## saddle point for F migration into the Co/Si-terminated (100) surface of CoSi, 1.3 F atoms per nm², between the lowest-energy site up to 2.15 Å below the surface and the lowest-energy site 2.15–4.3 Å below it
rev-vdW-DF2 results
remark: the saddle leads to a state with a displaced host atom
F vibrational frequency (lower of two transverse modes, frozen lattice): 219 cm^-1
higher frequency of the two F modes orthogonal to the reaction coordinate in a rigid host: 529 cm^-1

## an extra F atom in amorphous Ru80P20, in one cell, at the most stable site, with nearby atoms Ru 2.06, Ru 2.11, Ru 2.51, Ru 2.61 Å away
r²SCAN results
remark: a learned potential made the glass
lowest of the three F vibrational frequencies with host atoms fixed: 152 cm^-1
rigid-host ν_vib(F) for the middle of the three modes: 268 cm^-1
vibration frequency of the stiffest of the three fluorine modes in a static host: 432 cm^-1

## atomic F on the Ni/Si-terminated NiSi(010) surface, axes b < a < c, the most weakly bound atom of an adsorbed layer of 5.2 F atoms/nm² (3 per cell), with the others left on the surface, most stable site
rev-vdW-DF2 results
lowest of the three vibrational frequencies of F (host atoms fixed): 76 cm^-1
middle of three vibrational eigenfrequencies with only the F atom free to move: 141 cm^-1
highest of three vibrational eigenfrequencies with only the F atom free to move: 613 cm^-1

## interstitial F atom beneath the Rh(110) surface, F areal density 1.6 nm⁻², energetically preferred site between 2.15 and 4.3 Å deep
rev-vdW-DF2 results
lowest of the three vibrational frequencies of F (host atoms fixed): 387 cm^-1
middle of three vibrational eigenfrequencies with only the F atom free to move: 408 cm^-1
highest of three vibrational eigenfrequencies with only the F atom free to move: 485 cm^-1